* LiScSe2 [Pmmn, no. 59]: r²SCAN (remark: without LO-TO splitting) top zone-centre optical mode 286 cm^-1